DFT results

| compound | space group | system | theory | result |
|---|---|---|---|---|
| tetragonal NiPt₂Cr | I4̄m2 | - | N12 | density of states N(E) averaged over approximately EF ± 0.4 eV 1.215 states/eV per atom; largest on-site spin moment 2.140 μB |
| rhombohedral Ni₂Se₃ | R3̄c | neutral selenium interstitial, Ni-rich environment, 30 atoms per supercell | MACE-MPA-0 (machine-learned potential) | formation energy E_f 2.22 eV |
| monoclinic W₂S₃Te | Cm | 2D slab, thickness 1 layer | HSE06+D3(BJ) | theoretical band gap Eg 2.08 eV |
| ThCr2Si2-type Fe₂TbGe₂ | - | - | PBEsol | density of states N(E) averaged over approximately EF ± 0.2 eV 1.955 states/eV per atom; spin polarisation of the electronic states near the Fermi level -73.59 %; largest on-site spin moment 5.901 μB |
| ZrZnInAl | Pmmm | - | r2SCAN+rVV10 | density of states N(E) averaged over approximately EF ± 0.4 eV 0.255 states/eV per atom |
| tetragonal ZnAgSc₄ | P4/mmm | aluminum replacing zinc, 1/4 substitution | LDA | density of states N(E) averaged over approximately EF ± 0.4 eV 1.382 states/eV per atom |
| monoclinic Ti₂V₂O₇ | C2/m | (010) slab, film 8.6 angstroms in thickness | HSE06 | net magnetization 0.36 μB per atom |
| monoclinic Rh₄WV | P2/m | - | LDA | density of states N(E) averaged over approximately EF ± 0.4 eV 0.965 states/eV per atom |